Relaxed structures from a DFT study of the reaction O-Zr(C5H5)(NMe2)(OH)* + H2O → O-Zr(C5H5)(OH)2* + HNMe2 (co-reactant's ligand exchange; following O-H* + ZrCp(NMe2)3 → O-Zr(C5H5)(NMe2)2* + HNMe2 and then O-Zr(C5H5)(NMe2)2* + H2O → O-Zr(C5H5)(NMe2)(OH)* + HNMe2; the grafted Zr is bonded to one O of the surface) on α-cristobalite SiO2(101) with 4.9 single silanols per nm²

They can include metastable forms, forms that only their symmetry keeps from distorting, and reference structures, such as a clean host or a free molecule. Many lattices were held, and may come from another functional. Learned potentials proposed many of the starting structures, and made any amorphous part.

A slab (7 C, 27 H, 1 N, 65 O, 32 Si and 1 Zr atoms), relaxed in r2SCAN+rVV10 with the first 40 atoms held:
133
Lattice="12.8567 0 0 -2.0524 12.6918 0 0 0 25" pbc="T T F"
H 7.08 2.814 6
H 3.353 5.987 6
H -0.375 9.16 6
H 8.755 12.333 6
H 1.73 0.184 6.474
H 10.859 3.357 6.474
H 7.132 6.53 6.474
H 3.405 9.703 6.474
O 5.86 1.102 7.332
O 2.133 4.275 7.332
O 11.262 7.448 7.332
O 7.535 10.621 7.332
Si 6.589 2.542 7.355
Si 2.862 5.715 7.355
Si -0.866 8.888 7.355
Si 8.264 12.061 7.355
Si 2.254 0.294 7.843
O 9.266 0.518 7.774
Si 11.383 3.467 7.843
O 5.539 3.691 7.774
Si 7.656 6.64 7.843
O 1.812 6.864 7.774
Si 3.929 9.813 7.843
O 10.942 10.037 7.774
O 0 2.816 7.898
O 9.129 5.989 7.898
O 5.402 9.162 7.898
O 1.675 12.335 7.898
Si 5.232 0.017 8.345
O 2.383 1.84 8.29
Si 1.505 3.19 8.345
O 11.512 5.013 8.29
Si 10.634 6.363 8.345
O 7.785 8.186 8.29
Si 6.907 9.536 8.345
O 4.058 11.358 8.29
O 7.806 2.577 8.414
O 4.078 5.75 8.414
O 0.351 8.923 8.414
O 9.48 12.096 8.414
Si 9.11 1.722 8.848
O 10.409 2.68 8.863
Si 5.377 4.889 8.852
O 6.678 5.848 8.867
Si 1.651 8.066 8.858
O 2.956 9.019 8.867
Si 10.775 11.239 8.851
O -0.773 12.188 8.868
O 5.28 0.627 9.838
O 1.539 3.839 9.819
O 10.675 7.014 9.818
O 6.88 10.165 9.837
O 8.948 1.153 10.347
O 5.182 4.285 10.339
O 10.516 10.676 10.342
O 1.464 7.504 10.365
O 0.115 2.134 11.217
O 9.148 5.375 11.184
Si 9.973 6.767 11.241
Si 4.612 0.382 11.284
Si 0.871 3.567 11.254
O 5.435 8.555 11.33
Si 6.242 9.966 11.307
O 1.747 11.673 11.258
O 3.589 1.608 11.568
O -0.171 4.757 11.586
O 8.973 7.986 11.569
O 5.262 11.187 11.69
Si 9.417 1.413 11.875
Si 5.656 4.503 11.872
Si 1.902 7.708 11.914
Si 11.037 10.852 11.863
O -0.354 10.204 11.996
O 7.134 3.911 12.127
O 10.879 0.786 12.156
O 9.561 2.99 12.212
O 5.759 6.079 12.205
O 3.372 7.094 12.187
Si 8.675 4.331 12.337
O 2.003 9.265 12.326
O -1.677 12.409 12.279
O 5.734 0.406 12.445
Si 12.436 1.119 12.373
O 2.03 3.596 12.384
O 11.118 6.739 12.386
Si 4.927 7.446 12.396
O 7.434 9.957 12.4
Si 1.155 10.651 12.376
Si 3.348 2.716 12.722
Si -0.412 5.878 12.73
Si 8.74 9.078 12.744
O 8.332 0.708 12.819
O 4.612 3.722 12.835
O 0.845 6.889 12.832
O 10.015 10.07 12.849
Si 5.066 12.33 12.842
O -0.157 1.83 13.822
O 8.899 5.043 13.792
O 1.251 11.344 13.826
O 5.166 7.994 13.921
H 0.771 1.831 14.107
O 2.992 1.951 14.122
H 9.799 4.98 14.143
O -0.75 5.137 14.145
O 8.405 8.308 14.142
H 3.283 1.028 14.18
H -0.447 4.224 14.243
H 8.69 7.387 14.213
H 6.086 8.145 14.185
O 5.038 11.77 14.339
H 4.518 10.99 14.643
H -1.182 8.304 14.684
H 4.059 8.998 14.867
H -1.1 10.023 15.069
O 3.584 9.738 15.291
C -0.85 9.024 15.447
H 0.661 6.797 15.613
Zr 1.803 10.507 15.589
N 0.572 8.903 15.702
H 4.751 0.936 15.948
H 2.115 0.452 16.272
C 0.935 7.624 16.282
H 11.41 8.851 16.356
H 2.015 7.573 16.454
C 4.311 0.172 16.576
C 0.873 12.606 16.746
H 0.428 7.457 17.245
C 2.973 11.945 17.372
H 4.05 11.861 17.428
C 0.735 11.528 17.651
H -0.196 11.089 17.983
C 2.036 11.112 18.03
H 2.27 10.295 18.701

A slab (7 C, 27 H, 1 N, 65 O, 32 Si and 1 Zr atoms), relaxed in r2SCAN+rVV10 with the first 40 atoms held:
133
Lattice="12.8567 0 0 -2.0524 12.6918 0 0 0 25" pbc="T T F"
H 7.08 2.814 6
H 3.353 5.987 6
H -0.375 9.16 6
H 8.755 12.333 6
H 1.73 0.184 6.474
H 10.859 3.357 6.474
H 7.132 6.53 6.474
H 3.405 9.703 6.474
O 5.86 1.102 7.332
O 2.133 4.275 7.332
O 11.262 7.448 7.332
O 7.535 10.621 7.332
Si 6.589 2.542 7.355
Si 2.862 5.715 7.355
Si -0.866 8.888 7.355
Si 8.264 12.061 7.355
Si 2.254 0.294 7.843
O 9.266 0.518 7.774
Si 11.383 3.467 7.843
O 5.539 3.691 7.774
Si 7.656 6.64 7.843
O 1.812 6.864 7.774
Si 3.929 9.813 7.843
O 10.942 10.037 7.774
O 0 2.816 7.898
O 9.129 5.989 7.898
O 5.402 9.162 7.898
O 1.675 12.335 7.898
Si 5.232 0.017 8.345
O 2.383 1.84 8.29
Si 1.505 3.19 8.345
O 11.512 5.013 8.29
Si 10.634 6.363 8.345
O 7.785 8.186 8.29
Si 6.907 9.536 8.345
O 4.058 11.358 8.29
O 7.806 2.577 8.414
O 4.078 5.75 8.414
O 0.351 8.923 8.414
O 9.48 12.096 8.414
Si 9.11 1.722 8.848
O 10.409 2.681 8.863
Si 5.377 4.889 8.852
O 6.678 5.848 8.866
Si 1.652 8.066 8.859
O 2.956 9.019 8.866
Si 10.775 11.239 8.851
O -0.773 12.188 8.868
O 5.279 0.628 9.837
O 1.538 3.839 9.819
O 10.676 7.014 9.818
O 6.879 10.166 9.837
O 8.949 1.153 10.346
O 5.18 4.283 10.338
O 10.517 10.675 10.342
O 1.468 7.503 10.366
O 0.113 2.137 11.218
O 9.147 5.377 11.184
Si 9.973 6.768 11.241
Si 4.61 0.385 11.284
Si 0.87 3.569 11.255
O 5.434 8.557 11.329
Si 6.24 9.968 11.307
O 1.744 11.677 11.262
O 3.587 1.611 11.566
O -0.17 4.76 11.587
O 8.974 7.989 11.567
O 5.261 11.189 11.691
Si 9.418 1.415 11.874
Si 5.655 4.502 11.871
Si 1.904 7.71 11.915
Si 11.037 10.853 11.864
O -0.355 10.205 12.002
O 7.134 3.91 12.125
O 10.878 0.787 12.157
O 9.562 2.992 12.209
O 5.759 6.078 12.2
O 3.374 7.097 12.193
Si 8.674 4.331 12.336
O 2.004 9.268 12.323
O -1.678 12.411 12.277
O 5.734 0.409 12.444
Si 12.436 1.121 12.374
O 2.03 3.599 12.384
O 11.118 6.741 12.387
Si 4.931 7.446 12.396
O 7.434 9.96 12.398
Si 1.155 10.652 12.379
Si 3.347 2.716 12.722
Si -0.411 5.881 12.731
Si 8.739 9.08 12.742
O 8.331 0.711 12.818
O 4.611 3.722 12.835
O 0.845 6.893 12.834
Si 5.066 12.334 12.842
O 10.014 10.071 12.85
O -0.156 1.83 13.823
O 8.896 5.042 13.792
O 1.256 11.339 13.832
O 5.182 7.991 13.92
H 0.773 1.832 14.107
O 2.988 1.948 14.12
H 9.796 4.977 14.144
O -0.749 5.142 14.147
O 8.398 8.308 14.139
H 3.271 1.023 14.173
H -0.441 4.231 14.249
H 8.692 7.39 14.214
H 6.107 8.135 14.178
O 5.036 11.776 14.339
H 4.524 10.99 14.64
H -1.156 8.265 14.699
H 4.09 8.995 14.865
H -1.063 9.995 15.025
O 3.599 9.73 15.28
C -0.824 9.008 15.439
Zr 1.82 10.495 15.59
H 0.668 6.778 15.677
N 0.595 8.885 15.707
H 4.641 0.961 15.962
H 2.04 0.353 16.34
C 0.946 7.621 16.324
H -1.427 8.87 16.35
H 2.025 7.567 16.502
C 4.253 0.169 16.589
C 0.832 12.54 16.79
H 0.432 7.484 17.289
H 4.057 11.933 17.383
C 2.977 11.968 17.356
C 0.766 11.45 17.688
H -0.135 10.965 18.039
C 2.095 11.089 18.029
H 2.383 10.277 18.685

A slab (7 C, 27 H, 1 N, 65 O, 32 Si and 1 Zr atoms), relaxed in r2SCAN+rVV10 with the first 40 atoms held:
133
Lattice="12.8567 0 0 -2.0524 12.6918 0 0 0 25" pbc="T T F"
H 7.08 2.814 6
H 3.353 5.987 6
H -0.375 9.16 6
H 8.755 12.333 6
H 1.73 0.184 6.474
H 10.859 3.357 6.474
H 7.132 6.53 6.474
H 3.405 9.703 6.474
O 5.86 1.102 7.332
O 2.133 4.275 7.332
O 11.262 7.448 7.332
O 7.535 10.621 7.332
Si 6.589 2.542 7.355
Si 2.862 5.715 7.355
Si -0.866 8.888 7.355
Si 8.264 12.061 7.355
Si 2.254 0.294 7.843
O 9.266 0.518 7.774
Si 11.383 3.467 7.843
O 5.539 3.691 7.774
Si 7.656 6.64 7.843
O 1.812 6.864 7.774
Si 3.929 9.813 7.843
O 10.942 10.037 7.774
O 0 2.816 7.898
O 9.129 5.989 7.898
O 5.402 9.162 7.898
O 1.675 12.335 7.898
Si 5.232 0.017 8.345
O 2.383 1.84 8.29
Si 1.505 3.19 8.345
O 11.512 5.013 8.29
Si 10.634 6.363 8.345
O 7.785 8.186 8.29
Si 6.907 9.536 8.345
O 4.058 11.358 8.29
O 7.806 2.577 8.414
O 4.078 5.75 8.414
O 0.351 8.923 8.414
O 9.48 12.096 8.414
Si 1.652 8.062 8.846
Si 9.109 1.72 8.861
O 10.407 2.679 8.865
Si 5.377 4.892 8.858
O 6.679 5.85 8.863
O 2.951 9.023 8.866
Si 10.78 11.238 8.851
O -0.775 12.193 8.866
O 5.224 0.667 9.821
O 1.508 3.852 9.81
O 10.656 7.011 9.821
O 6.918 10.198 9.819
O 1.467 7.44 10.325
O 10.581 10.649 10.345
O 8.964 1.155 10.377
O 5.187 4.33 10.358
O 9.157 5.373 11.226
O 5.427 8.556 11.214
Si 4.506 0.511 11.26
O 0.048 2.217 11.256
Si 0.843 3.638 11.258
Si 9.96 6.78 11.251
Si 6.233 9.96 11.252
O 1.65 11.792 11.269
O 3.548 1.756 11.574
O -0.193 4.852 11.557
O 8.947 8.003 11.56
O 5.217 11.17 11.605
Si 9.399 1.399 11.925
Si 5.618 4.558 11.906
Si 1.915 7.721 11.854
Si 11.044 10.883 11.88
O 2.037 9.304 12.116
O 7.097 3.96 12.171
O 5.77 6.141 12.241
O 3.382 7.13 12.175
O -0.35 10.266 12.16
O -1.702 12.452 12.227
O 10.868 0.831 12.276
O 9.468 2.968 12.287
O 5.704 0.495 12.367
Si 12.445 1.173 12.415
O 1.986 3.706 12.38
Si 8.64 4.35 12.383
O 11.102 6.804 12.4
Si 4.934 7.509 12.357
O 7.386 9.972 12.389
Si 1.208 10.669 12.356
Si -0.41 5.957 12.721
Si 8.714 9.105 12.724
Si 4.968 12.338 12.694
O 8.315 0.594 12.841
Si 3.28 2.798 12.831
O 0.842 6.981 12.816
O 9.977 10.111 12.835
O 4.561 3.823 12.862
O 8.894 5.071 13.829
O 5.205 8.227 13.809
O 1.559 11.209 13.825
O -0.035 1.81 13.867
H 0.929 1.931 14.025
O -0.726 5.232 14.148
H 6.126 8.176 14.113
O 8.364 8.35 14.129
O 4.584 11.563 14.13
O 2.967 2.07 14.189
H 9.805 5.014 14.155
H 8.682 7.443 14.228
H 4.914 10.651 14.177
H -0.281 4.393 14.321
H -0.658 11.203 14.874
H 4.415 1.627 15.006
H 2.494 0.662 15.08
Zr 2.544 11.844 15.414
O 5.06 1.013 15.465
H 3.842 8.878 15.551
H -1.673 12.406 15.704
C -0.751 11.817 15.769
N 2.473 0.008 15.894
H 1.282 8.981 16.328
C 3.423 9.572 16.269
H -0.814 11.16 16.641
C 2.08 9.62 16.684
H 5.182 10.832 16.845
C 4.129 10.604 16.95
H 1.418 1.488 16.984
C 2.336 0.894 17.063
H 3.191 1.568 17.107
C 1.947 10.686 17.607
C 3.22 11.282 17.789
H 2.288 0.305 17.981
H 1.037 10.97 18.117
H 3.446 12.127 18.426

A slab (7 C, 27 H, 1 N, 65 O, 32 Si and 1 Zr atoms), relaxed in r2SCAN+rVV10 with the first 40 atoms held:
133
Lattice="12.8567 0 0 -2.0524 12.6918 0 0 0 25" pbc="T T F"
H 7.08 2.814 6
H 3.353 5.987 6
H -0.375 9.16 6
H 8.755 12.333 6
H 1.73 0.184 6.474
H 10.859 3.357 6.474
H 7.132 6.53 6.474
H 3.405 9.703 6.474
O 5.86 1.102 7.332
O 2.133 4.275 7.332
O 11.262 7.448 7.332
O 7.535 10.621 7.332
Si 6.589 2.542 7.355
Si 2.862 5.715 7.355
Si -0.866 8.888 7.355
Si 8.264 12.061 7.355
Si 2.254 0.294 7.843
O 9.266 0.518 7.774
Si 11.383 3.467 7.843
O 5.539 3.691 7.774
Si 7.656 6.64 7.843
O 1.812 6.864 7.774
Si 3.929 9.813 7.843
O 10.942 10.037 7.774
O 0 2.816 7.898
O 9.129 5.989 7.898
O 5.402 9.162 7.898
O 1.675 12.335 7.898
Si 5.232 0.017 8.345
O 2.383 1.84 8.29
Si 1.505 3.19 8.345
O 11.512 5.013 8.29
Si 10.634 6.363 8.345
O 7.785 8.186 8.29
Si 6.907 9.536 8.345
O 4.058 11.358 8.29
O 7.806 2.577 8.414
O 4.078 5.75 8.414
O 0.351 8.923 8.414
O 9.48 12.096 8.414
Si 9.11 1.722 8.848
Si 10.773 11.238 8.848
O 10.409 2.681 8.863
Si 5.378 4.891 8.855
O 6.68 5.848 8.866
Si 1.65 8.065 8.853
O 2.956 9.017 8.868
O -0.773 12.185 8.869
O 5.279 0.642 9.836
O 1.545 3.831 9.823
O 10.681 7.011 9.82
O 6.901 10.149 9.839
O 8.955 1.151 10.346
O 10.493 10.67 10.333
O 5.184 4.311 10.354
O 1.45 7.488 10.352
O 0.148 2.107 11.224
O 9.192 5.346 11.192
O 1.799 11.626 11.2
Si 4.633 0.352 11.287
Si 0.898 3.542 11.266
Si 10 6.748 11.251
Si 6.284 9.939 11.315
O 5.498 8.518 11.36
O 3.593 1.544 11.637
O -0.148 4.725 11.614
O 8.989 7.953 11.597
O 5.29 11.154 11.672
Si 11.059 10.826 11.837
Si 9.442 1.39 11.872
Si 5.672 4.496 11.889
Si 1.919 7.679 11.89
O -0.329 10.168 11.896
O 10.905 0.761 12.138
O 7.157 3.903 12.109
O 3.391 7.064 12.129
O 9.578 2.963 12.23
Si 8.697 4.309 12.341
O 5.765 6.059 12.289
O 2.017 9.23 12.32
Si 1.172 10.618 12.308
O -1.649 12.376 12.271
O 5.764 0.359 12.442
Si 12.463 1.086 12.371
O 2.063 3.569 12.387
O 11.154 6.726 12.389
Si 4.93 7.433 12.422
O 7.487 9.961 12.397
Si -0.386 5.857 12.746
O 8.366 0.668 12.816
Si 3.37 2.685 12.762
O 4.647 3.678 12.841
O 0.878 6.865 12.835
Si 8.776 9.063 12.759
Si 5.101 12.291 12.826
O 10.076 10.029 12.852
O 1.227 11.327 13.743
O -0.138 1.78 13.828
O 8.907 5.018 13.798
O 5.059 8.024 13.944
H 0.785 1.773 14.127
O 2.991 2.007 14.197
H 9.803 4.957 14.16
O -0.716 5.143 14.174
H 5.96 8.209 14.247
O 8.438 8.326 14.17
H -0.405 4.236 14.287
H 8.715 7.405 14.261
H -0.746 8.97 14.308
O 5.094 11.7 14.313
H 3.346 1.133 14.415
H 4.469 11.007 14.628
H 3.833 9.115 15.071
C -0.346 9.098 15.306
H 1.217 7.518 15.423
O 3.419 9.935 15.385
Zr 1.6 10.679 15.61
C 0.684 8.33 15.898
H 3.684 12.583 16.021
H -1.544 10.808 16.088
H 4.94 1.454 16.235
C -0.768 10.07 16.249
C 5.001 0.429 16.63
N 1.642 12.469 16.604
H 2.632 1.549 17.012
C 0.905 8.83 17.204
H 1.737 0.053 17.323
C 2.723 0.517 17.383
C 0.003 9.899 17.424
H 5.399 0.489 17.654
H 1.646 8.469 17.904
H -0.069 10.491 18.326
H 3.016 0.575 18.443

A slab (7 C, 29 H, 1 N, 66 O, 32 Si and 1 Zr atoms), relaxed in r2SCAN+rVV10 with the first 40 atoms held:
136
Lattice="12.8567 0 0 -2.0524 12.6918 0 0 0 25" pbc="T T F"
H 7.08 2.814 6
H 3.353 5.987 6
H -0.375 9.16 6
H 8.755 12.333 6
H 1.73 0.184 6.474
H 10.859 3.357 6.474
H 7.132 6.53 6.474
H 3.405 9.703 6.474
O 5.86 1.102 7.332
O 2.133 4.275 7.332
O 11.262 7.448 7.332
O 7.535 10.621 7.332
Si 6.589 2.542 7.355
Si 2.862 5.715 7.355
Si -0.866 8.888 7.355
Si 8.264 12.061 7.355
Si 2.254 0.294 7.843
O 9.266 0.518 7.774
Si 11.383 3.467 7.843
O 5.539 3.691 7.774
Si 7.656 6.64 7.843
O 1.812 6.864 7.774
Si 3.929 9.813 7.843
O 10.942 10.037 7.774
O 0 2.816 7.898
O 9.129 5.989 7.898
O 5.402 9.162 7.898
O 1.675 12.335 7.898
Si 5.232 0.017 8.345
O 2.383 1.84 8.29
Si 1.505 3.19 8.345
O 11.512 5.013 8.29
Si 10.634 6.363 8.345
O 7.785 8.186 8.29
Si 6.907 9.536 8.345
O 4.058 11.358 8.29
O 7.806 2.577 8.414
O 4.078 5.75 8.414
O 0.351 8.923 8.414
O 9.48 12.096 8.414
Si 9.11 1.721 8.85
Si 5.38 4.891 8.848
O 10.409 2.681 8.866
O 6.678 5.852 8.866
Si 1.652 8.066 8.853
O 2.955 9.021 8.868
Si 10.774 11.238 8.85
O -0.773 12.186 8.871
O 5.236 0.641 9.834
O 1.547 3.834 9.821
O 10.685 7.013 9.819
O 6.885 10.178 9.834
O 5.208 4.281 10.334
O 1.479 7.475 10.349
O 10.508 10.665 10.338
O 8.952 1.146 10.35
O 0.153 2.109 11.224
O 9.201 5.354 11.2
Si 4.61 0.417 11.307
Si 0.893 3.55 11.261
Si 10.009 6.755 11.253
O 5.479 8.552 11.33
Si 6.278 9.963 11.314
O 1.783 11.688 11.326
O 3.597 1.632 11.644
O -0.167 4.728 11.589
O 8.996 7.96 11.592
O 5.284 11.16 11.738
Si 11.072 10.823 11.846
Si 9.459 1.388 11.871
Si 5.705 4.509 11.857
Si 1.944 7.675 11.888
O -0.319 10.167 11.927
O 10.92 0.754 12.132
O 7.176 3.896 12.128
O 9.6 2.961 12.216
O 5.83 6.086 12.178
O 3.421 7.07 12.158
Si 8.721 4.306 12.344
O 2.035 9.23 12.298
O -1.636 12.375 12.27
O 5.808 0.474 12.389
Si 12.478 1.084 12.371
O 2.042 3.605 12.395
O 11.164 6.739 12.39
Si 4.972 7.434 12.385
O 7.487 9.968 12.388
Si 1.175 10.611 12.379
Si -0.378 5.856 12.731
Si 8.776 9.071 12.75
O 8.392 0.677 12.841
Si 3.376 2.767 12.787
O 4.662 3.761 12.836
O 0.901 6.847 12.815
Si 5.085 12.348 12.832
O 10.076 10.032 12.856
O -0.128 1.774 13.83
O 8.941 4.993 13.81
O 5.201 7.969 13.916
O 1.224 11.199 13.866
H 9.849 4.954 14.145
H 0.782 1.729 14.163
O 3.076 2.137 14.242
O -0.718 5.139 14.155
H 6.125 8.101 14.181
O 8.402 8.327 14.152
H -0.362 4.252 14.293
H 8.75 7.435 14.279
H -0.564 8.635 14.296
O 4.93 11.861 14.358
H 4.459 11.034 14.634
H 3.884 1.832 14.727
H 6.062 2.189 14.76
H 4.09 8.984 14.916
H 5.858 0.729 15.182
O 5.504 1.626 15.31
C -0.153 8.744 15.292
O 3.594 9.741 15.276
H 1.451 7.205 15.356
Zr 1.777 10.407 15.628
C 0.908 7.999 15.849
H -1.362 10.426 16.116
H 2.348 0.182 16.331
C -0.572 9.698 16.254
N 2.144 12.001 16.84
H 3.523 1.298 17.035
C 3.139 0.27 17.087
C 1.147 8.491 17.157
C 0.223 9.532 17.414
H 3.998 11.363 17.592
H 5.728 0.404 17.782
H 1.909 8.134 17.838
C 3.217 12.097 17.81
H 2.68 0.129 18.079
H 0.151 10.112 18.324
H 2.856 11.925 18.837

A slab (7 C, 29 H, 1 N, 66 O, 32 Si and 1 Zr atoms), relaxed in r2SCAN+rVV10 with the first 40 atoms held:
136
Lattice="12.8567 0 0 -2.0524 12.6918 0 0 0 25" pbc="T T F"
H 7.08 2.814 6
H 3.353 5.987 6
H -0.375 9.16 6
H 8.755 12.333 6
H 1.73 0.184 6.474
H 10.859 3.357 6.474
H 7.132 6.53 6.474
H 3.405 9.703 6.474
O 5.86 1.102 7.332
O 2.133 4.275 7.332
O 11.262 7.448 7.332
O 7.535 10.621 7.332
Si 6.589 2.542 7.355
Si 2.862 5.715 7.355
Si -0.866 8.888 7.355
Si 8.264 12.061 7.355
Si 2.254 0.294 7.843
O 9.266 0.518 7.774
Si 11.383 3.467 7.843
O 5.539 3.691 7.774
Si 7.656 6.64 7.843
O 1.812 6.864 7.774
Si 3.929 9.813 7.843
O 10.942 10.037 7.774
O 0 2.816 7.898
O 9.129 5.989 7.898
O 5.402 9.162 7.898
O 1.675 12.335 7.898
Si 5.232 0.017 8.345
O 2.383 1.84 8.29
Si 1.505 3.19 8.345
O 11.512 5.013 8.29
Si 10.634 6.363 8.345
O 7.785 8.186 8.29
Si 6.907 9.536 8.345
O 4.058 11.358 8.29
O 7.806 2.577 8.414
O 4.078 5.75 8.414
O 0.351 8.923 8.414
O 9.48 12.096 8.414
Si 9.111 1.722 8.848
Si 10.772 11.237 8.847
O 10.41 2.68 8.865
Si 5.379 4.892 8.855
O 6.681 5.849 8.866
Si 1.651 8.066 8.853
O 2.956 9.019 8.868
O -0.773 12.184 8.87
O 5.261 0.636 9.837
O 1.549 3.828 9.824
O 10.684 7.011 9.82
O 6.898 10.16 9.839
O 8.958 1.145 10.348
O 10.479 10.662 10.327
O 5.197 4.314 10.355
O 1.459 7.493 10.353
O 0.183 2.079 11.224
O 9.234 5.314 11.192
Si 4.632 0.359 11.298
Si 0.91 3.526 11.268
Si 10.021 6.727 11.255
O 5.537 8.484 11.335
Si 6.306 9.91 11.319
O 1.819 11.623 11.263
O -0.156 4.69 11.618
O 8.995 7.916 11.613
O 3.604 1.554 11.657
O 5.29 11.092 11.737
O -0.319 10.133 11.841
Si 11.072 10.797 11.823
Si 9.469 1.365 11.869
Si 5.696 4.495 11.887
Si 1.94 7.667 11.888
O 10.935 0.741 12.12
O 7.179 3.893 12.103
O 3.419 7.062 12.109
O 9.588 2.931 12.249
Si 8.721 4.288 12.343
O 5.795 6.052 12.299
O 2.019 9.214 12.345
Si 1.157 10.593 12.333
O -1.626 12.342 12.267
O 5.809 0.39 12.408
Si 12.495 1.057 12.367
O 2.072 3.572 12.391
O 11.183 6.72 12.384
Si 4.956 7.427 12.421
O 7.514 9.941 12.395
Si -0.367 5.835 12.743
O 8.414 0.611 12.819
Si 3.384 2.703 12.78
O 4.672 3.684 12.841
O 0.916 6.816 12.816
Si 8.799 9.038 12.765
O 10.102 9.998 12.85
Si 5.11 12.285 12.818
O -0.11 1.736 13.83
O 8.933 5 13.8
O 1.111 11.288 13.774
O 5.075 8.043 13.927
H 0.81 1.714 14.141
H 9.838 4.956 14.145
H -0.355 8.71 14.07
O 3.019 2.053 14.222
O -0.721 5.134 14.172
H 5.974 8.207 14.242
O 8.463 8.316 14.185
H -0.364 4.25 14.32
H 8.721 7.389 14.27
O 4.988 11.801 14.355
H 3.606 1.353 14.566
H 4.437 11.054 14.731
H 5.765 0.028 15.028
C -0.055 8.846 15.099
H 1.851 7.713 15.223
O 4.86 0.218 15.383
C 1.103 8.327 15.707
H 3.618 9.364 15.678
O 3.382 10.296 15.723
Zr 1.422 10.88 15.706
H 11.157 10.116 15.895
H -1.195 12.468 15.938
C -0.764 9.599 16.065
H 4.972 0.694 16.213
C 1.335 0.118 16.862
H 1.25 1.216 16.874
N 0.665 12.398 16.914
C 1.113 8.76 17.061
C -0.052 9.527 17.284
H -1.313 12.424 17.71
H 1.878 8.535 17.793
C 3.399 0.232 18.07
H 3.458 1.336 18.056
H 2.371 12.532 18.143
H -0.333 10.004 18.213
H 0.844 12.651 19.015

A slab (7 C, 29 H, 1 N, 66 O, 32 Si and 1 Zr atoms), relaxed in r2SCAN+rVV10 with the first 40 atoms held:
136
Lattice="12.8567 0 0 -2.0524 12.6918 0 0 0 25" pbc="T T F"
H 7.08 2.814 6
H 3.353 5.987 6
H -0.375 9.16 6
H 8.755 12.333 6
H 1.73 0.184 6.474
H 10.859 3.357 6.474
H 7.132 6.53 6.474
H 3.405 9.703 6.474
O 5.86 1.102 7.332
O 2.133 4.275 7.332
O 11.262 7.448 7.332
O 7.535 10.621 7.332
Si 6.589 2.542 7.355
Si 2.862 5.715 7.355
Si -0.866 8.888 7.355
Si 8.264 12.061 7.355
Si 2.254 0.294 7.843
O 9.266 0.518 7.774
Si 11.383 3.467 7.843
O 5.539 3.691 7.774
Si 7.656 6.64 7.843
O 1.812 6.864 7.774
Si 3.929 9.813 7.843
O 10.942 10.037 7.774
O 0 2.816 7.898
O 9.129 5.989 7.898
O 5.402 9.162 7.898
O 1.675 12.335 7.898
Si 5.232 0.017 8.345
O 2.383 1.84 8.29
Si 1.505 3.19 8.345
O 11.512 5.013 8.29
Si 10.634 6.363 8.345
O 7.785 8.186 8.29
Si 6.907 9.536 8.345
O 4.058 11.358 8.29
O 7.806 2.577 8.414
O 4.078 5.75 8.414
O 0.351 8.923 8.414
O 9.48 12.096 8.414
Si 9.104 1.722 8.84
Si 10.771 11.239 8.848
O 10.412 2.672 8.867
Si 5.38 4.892 8.851
O 6.681 5.85 8.866
Si 1.65 8.064 8.855
O 2.955 9.016 8.868
O -0.772 12.183 8.871
O 5.265 0.647 9.838
O 1.585 3.793 9.842
O 10.693 7.004 9.823
O 6.919 10.151 9.841
O 8.876 1.139 10.322
O 5.209 4.307 10.346
O 1.45 7.478 10.35
O 10.477 10.686 10.337
O 0.195 2.042 11.207
O 9.301 5.253 11.184
O 1.876 11.56 11.179
Si 4.665 0.308 11.301
Si 0.966 3.467 11.293
Si 10.061 6.679 11.265
O 5.578 8.437 11.314
Si 6.336 9.869 11.318
O -0.084 4.643 11.649
O 3.606 1.451 11.739
O 9.018 7.844 11.656
O 5.312 11.038 11.74
Si 9.451 1.309 11.819
O -0.305 10.142 11.805
Si 11.078 10.787 11.832
O 10.915 0.633 11.916
Si 5.729 4.468 11.871
Si 1.959 7.633 11.88
O 7.217 3.865 12.063
O 3.443 7.028 12.058
O 9.619 2.862 12.238
Si 12.431 1.023 12.297
Si 8.762 4.229 12.327
O 5.821 6.02 12.307
O 2.029 9.18 12.335
Si 1.19 10.565 12.262
O 5.836 0.317 12.417
O 2.103 3.446 12.443
O 11.234 6.67 12.382
Si 4.975 7.392 12.4
O 7.545 9.889 12.394
O -1.658 12.321 12.351
O 8.442 0.557 12.812
Si 3.454 2.633 12.841
O 4.715 3.643 12.812
Si -0.317 5.793 12.762
O 0.954 6.792 12.838
Si 8.826 8.99 12.783
O 10.132 9.95 12.848
Si 5.142 12.221 12.835
O 12.538 1.826 13.718
O 1.158 11.319 13.672
O 8.965 4.933 13.788
O 5.051 8.023 13.9
H 9.867 4.89 14.139
O -0.659 5.086 14.191
H 5.933 8.214 14.243
O 8.508 8.308 14.224
H -0.353 8.762 14.19
H -0.351 4.174 14.278
H 8.752 7.38 14.325
O 3.417 2.088 14.366
O 5.072 11.723 14.361
H 12.594 1.305 14.525
H 2.831 1.404 14.779
H 4.454 11.024 14.751
H 4.654 0.979 15.102
C -0.075 9.027 15.201
H 3.813 12.643 15.186
H -1.458 12.465 15.363
O 4.978 0.17 15.549
H 1.828 7.925 15.489
Zr 1.432 11.13 15.612
H 3.506 9.438 15.685
O 3.363 10.388 15.673
H 11.115 10.352 15.81
C 1.076 8.594 15.888
C -0.799 9.886 16.052
H 0.65 1.337 16.24
N 2.435 0.221 16.282
C 0.986 0.283 16.251
H -1.545 12.515 17.133
H 2.648 2.105 17.24
C 1.062 9.182 17.18
C -0.1 9.98 17.282
C 2.902 1.045 17.393
H 3.985 0.979 17.506
H 1.813 9.049 17.947
H -0.401 10.561 18.144
H 2.437 0.737 18.344
